Calculated properties

- Al (Fm-3m), cleavage through a sheet of interstitial H in the (111) plane, 3.63 H per nm² or 1 per 4 primitive cells of the plane, neutral cell, cut between atomic planes 2.30 Å apart: RPBE on rescaled r2SCAN geometries (remark: not checked against measurements) relaxed work of separation (both faces together) 1.205 J/m²